Computed values

| Compound | Space group | Theory | Effective mass of electrons [mₑ] |
|---|---|---|---|
| BeNiPdO4 | Imma | r²SCAN+U | 0.73 |
| C₁₄H₉BrN₂O₂ | P2₁, #4 | r²SCAN+rVV10 | 18.00 |